Simulation summary

Crystal	Symmetry	Method	Result
Na2PuCdSb2	Pmc21	r²SCAN+rVV10	mean Bader basin volume (Na) 10.7 Å³; mean Bader basin volume (Pu) 25.7 Å³; mean Bader basin volume (Cd) 24.3 Å³; mean Bader basin volume (Sb) 46.6 Å³
Mg4RhPt2	R-3m	r2SCAN meta-GGA	mean Bader basin volume (Mg) 6.0 Å³; mean Bader basin volume (Rh) 22.9 Å³; mean Bader basin volume (Pt) 36.7 Å³
Ra3U4O12	C2/m	r²SCAN+U	mean Bader basin volume (Ra) 26.8 Å³; mean Bader basin volume (U) 16.4 Å³; mean Bader basin volume (O) 15.8 Å³
Na3OsBr8	C222, orthorhombic	r²SCAN+rVV10	mean Bader basin volume (Na) 9.3 Å³; mean Bader basin volume (Os) 15.0 Å³; mean Bader basin volume (Br) 38.7 Å³
Sr5B4TeO14	P4/mnc, tetragonal	r2SCAN meta-GGA	mean Bader basin volume (Sr) 16.6 Å³; mean Bader basin volume (B) 1.5 Å³; mean Bader basin volume (Te) 8.5 Å³; mean Bader basin volume (O) 14.7 Å³
Sr2PdZn3Ge4	P-4m2, tetragonal	r2SCAN meta-GGA	mean Bader basin volume (Sr) 18.7 Å³; mean Bader basin volume (Pd) 21.7 Å³; mean Bader basin volume (Zn) 16.7 Å³; mean Bader basin volume (Ge) 22.9 Å³
Ba(N3)Br	P2_1/m, monoclinic	r2SCAN meta-GGA	mean Bader basin volume (Ba) 25.8 Å³; mean Bader basin volume (N) 14.3 Å³; mean Bader basin volume (Br) 35.2 Å³
Ba8Rh2O	C2/m, monoclinic	r²SCAN+rVV10	mean Bader basin volume (Ba) 47.3 Å³; mean Bader basin volume (Rh) 40.1 Å³; mean Bader basin volume (O) 18.1 Å³
LuPbH	P-6m2, hexagonal	r2SCAN meta-GGA	mean Bader basin volume (Lu) 15.4 Å³; mean Bader basin volume (Pb) 33.1 Å³; mean Bader basin volume (H) 7.6 Å³
Mg4Cu2Zn3	C2/m, monoclinic	r2SCAN meta-GGA	mean Bader basin volume (Mg) 7.2 Å³; mean Bader basin volume (Cu) 24.4 Å³; mean Bader basin volume (Zn) 24.4 Å³
TaICl3	Immm, orthorhombic	r²SCAN+rVV10	mean Bader basin volume (Ta) 12.8 Å³; mean Bader basin volume (I) 39.9 Å³; mean Bader basin volume (Cl) 28.9 Å³
MoPt12In3	P4/mmm, tetragonal	r2SCAN meta-GGA	mean Bader basin volume (Mo) 12.2 Å³; mean Bader basin volume (Pt) 17.0 Å³; mean Bader basin volume (In) 12.9 Å³
Sr2YAu4Ga3	P-4m2	r2SCAN meta-GGA	mean Bader basin volume (Sr) 19.6 Å³; mean Bader basin volume (Y) 17.1 Å³; mean Bader basin volume (Au) 29.3 Å³; mean Bader basin volume (Ga) 19.1 Å³
GdMoO4Cl	C2/m	r2SCAN meta-GGA	mean Bader basin volume (Gd) 14.5 Å³; mean Bader basin volume (Mo) 11.0 Å³; mean Bader basin volume (O) 16.4 Å³; mean Bader basin volume (Cl) 31.3 Å³
Ba2Pt4AuAs3	P-4m2, tetragonal	r2SCAN meta-GGA	mean Bader basin volume (Ba) 23.5 Å³; mean Bader basin volume (Pt) 22.5 Å³; mean Bader basin volume (Au) 20.8 Å³; mean Bader basin volume (As) 18.7 Å³
Hf4Co3Al16	P4/mmm	r2SCAN meta-GGA	mean Bader basin volume (Hf) 16.3 Å³; mean Bader basin volume (Co) 28.2 Å³; mean Bader basin volume (Al) 13.4 Å³
Fe2Co	I4/mmm	r2SCAN meta-GGA	mean Bader basin volume (Fe) 11.3 Å³; mean Bader basin volume (Co) 11.9 Å³
VMoFe2	P4/mmm, tetragonal	r2SCAN meta-GGA	mean Bader basin volume (V) 10.6 Å³; mean Bader basin volume (Mo) 15.8 Å³; mean Bader basin volume (Fe) 13.3 Å³
SrLuIO6	P-31c, trigonal	r2SCAN meta-GGA	mean Bader basin volume (Sr) 18.0 Å³; mean Bader basin volume (Lu) 12.4 Å³; mean Bader basin volume (I) 8.4 Å³; mean Bader basin volume (O) 16.1 Å³
K5TlMo4O16	P2/m, monoclinic	r2SCAN meta-GGA	mean Bader basin volume (K) 19.2 Å³; mean Bader basin volume (Tl) 16.1 Å³; mean Bader basin volume (Mo) 10.8 Å³; mean Bader basin volume (O) 16.9 Å³
Th2IrI2	C2/m, monoclinic	r²SCAN+rVV10	mean Bader basin volume (Th) 23.6 Å³; mean Bader basin volume (Ir) 30.9 Å³; mean Bader basin volume (I) 45.0 Å³
Ca3Ga	P4_2/n, tetragonal	r2SCAN meta-GGA	mean Bader basin volume (Ca) 22.1 Å³; mean Bader basin volume (Ga) 65.5 Å³
Pd8BiAs2	P-1, triclinic	r2SCAN meta-GGA	mean Bader basin volume (Pd) 16.2 Å³; mean Bader basin volume (Bi) 19.8 Å³; mean Bader basin volume (As) 14.6 Å³
CaPtIn	Pnma, orthorhombic	r2SCAN meta-GGA	mean Bader basin volume (Ca) 13.9 Å³; mean Bader basin volume (Pt) 31.1 Å³; mean Bader basin volume (In) 22.2 Å³